DFT results

Crystal & Space group & Method & Density of states within about 0.2 eV of the Fermi energy [states/eV per atom] \\
\hline
TaAsS & Immm & r2SCAN+SOC & 0.564 \\